* tetragonal TiWN (titanium tungsten nitride) (space group I41md), (110) surface, 8.9 Å film: rev-vdW-DF2 density of states within about 0.2 eV of the Fermi level 0.773 states/eV per atom
* monoclinic Y6C2NTe3 (space group C2/m), (010) surface, 5.6 Å film: r2SCAN+SOC density of states within about 0.2 eV of the Fermi level 0.515 states/eV per atom
* monoclinic Ta2S3 (tantalum sulfide) (space group P21/m): DFT-PBEsol density of states within about 0.2 eV of the Fermi level 0.395 states/eV per atom, shear modulus (Hill average) 60.56 GPa, Young's modulus (Hill average) 153.4 GPa, Poisson's ratio (Hill average) 0.267, longitudinal speed of sound in a polycrystal 4.624 km/s, transverse speed of sound in a polycrystal 2.607 km/s
* orthorhombic Ti2Ga intermetallic (space group Cmcm), (001) surface, 11.3 Å film: DFT-HSE06 density of states within about 0.2 eV of the Fermi level 0.788 states/eV per atom